Calculated properties

Ca4CTeI2 (space group C2/m); SevenNet-l3i5 (machine-learned potential) (remark: without LO-TO splitting); maximum zone-center phonon frequency (no LO-TO splitting): 476 1/cm
BaTe2 (space group I4/mcm); PBE+D3(BJ); computed largest gap near EF: 0.289 eV; computed electronic gap between occupied and empty levels: 0.289 eV
HfTiSi4 (space group F222); DFT-r2SCAN; average DOS within approximately ±0.4 eV of the Fermi level: 0.325 states/eV per atom
BaMg4Si3 (space group P4/mmm), Ge replacing Si (9-fold site), doped with 8.33% germanium; DFT-r2SCAN; average DOS within approximately ±0.4 eV of the Fermi level: 0.124 states/eV per atom
ScAlO3 (space group R-3c); RPBE; formation energy from the elements: -2.98 eV per atom
Hf2Al (space group I4/mcm); TPSS; average DOS within approximately ±0.4 eV of the Fermi level: 0.958 states/eV per atom
Al5Sb2PAs2 (space group Cm); DFT-r2SCAN (remark: doubtful: it includes the strain energy of another functional's geometry); formation energy from the elements: -0.46 eV per atom
HfTiZr2O8 (space group P-1); DFT-PBEsol; computed bandgap energy: 2.49 eV